According to vdW-DF, AgO2 (Cmcm) has a calculated band gap Eg of 0.00 eV.

At the PBE level, SnO2 (P3_221) shows a bulk elastic modulus of 17 GPa. Experiment gives SnO2 (P42/mnm) a bulk modulus of 203 GPa (polycrystal, 293 K, adiabatic).

At the PBEsol level, Fe5Co2 (Fmmm) (+2.4% biaxial strain in the (001) plane, other dimensions held) shows an average nearest-neighbor distance ⟨dNN⟩ of 2.433 Å, a shortest Fe nearest-neighbour distance of 2.428 Å and a maximum first-shell Fe–neighbour separation r_max of 2.480 Å.

According to rev-vdW-DF2, HfSnS4 (P-3m1) has a volume per atom of 22.5 Å^3/atom.

According to r²SCAN, PdPtS2 (Pmm2) has a calculated band gap Eg of 0.26 eV.

At the PW91 level, BaCaHf2O6 (Pmm2) (remark: doubtful: it includes the strain energy of another functional's geometry) shows an E_f of -3.33 eV atom⁻¹.

According to PBEsol, Sc2In3AlN6 (Fmmm) (Fmmm-ordered, unlike-pair fraction 67%) (remark: doubtful: it includes the strain energy of another functional's geometry) has an energy relative to the Pmmm ordering of -1.669 meV/atom.

At the MACE-MPA-0 (machine-learned potential) level, In6AlP7 (I-4m2) ((001) in-plane biaxial strain of +4.5%) shows a volume per atom of 26.5 Å^3/atom.

At the MACE-MPA-0 (machine-learned potential) level, MoNbWC3 (P3m1) shows an E_f of -0.08 eV atom⁻¹.

At the r²SCAN level, Zn3S2Se (Cm) shows a lattice constant a of 14.37 Å, a unit-cell parameter b of 3.870 Å, a unit-cell edge length c of 9.232 Å, a theoretical density of 4.559 g/cc, an average nearest-neighbor distance ⟨dNN⟩ of 2.351 Å and a conventional unit cell angle β of 105.7 degrees.

According to LDA, rock salt RbBr (at a pressure of 2 GPa) has an electron effective mass of 0.34 m_e.

At the r²SCAN level, Zr5C2N3 (R-3m) shows an E_f of -1.64 eV atom⁻¹.